First-principles data

r2SCAN+SOC run on Sr2Zn3CdGe2Si2 (space group C2) finished: V/N = 20.5 Å3/atom
r2SCAN+D3(BJ) run on HgZnSi2P4 (space group I-4) finished: V/N = 19.7 Å3/atom
DFT (PBEsol) run on Al3Ga2P3Se3 (space group Pmm2) finished: V/N = 22.2 Å3/atom
r2SCAN meta-GGA run on AlBN2 (space group P3m1), under biaxial strain of +1% in the (0001) plane finished: V/N = 8.4 Å3/atom